## α-cristobalite SiO2(101) with 4.9 single silanols per nm², reaction O-WF5* + H2S → O-WF4(SH)* + HF (co-reactant's ligand exchange; following O-H* + WF6 → O-WF5* + HF; the grafted W is bonded to one O of the surface), 1.63 nm² cell
rev-vdW-DF2//r2SCAN+rVV10 results
remark: not checked against measurements
initial-state adsorption energy ΔE_ads (negative if energetically favourable): -0.39 eV
reaction energy from separated reactants to separated products: 0.59 eV
E_rxn at the preferred site among those considered (non-interacting reactants to non-interacting products): 0.48 eV
reaction energy from isolated reactants to adsorbed products (before desorption): 0.15 eV
desorption energy E_des of the gaseous product: 0.44 eV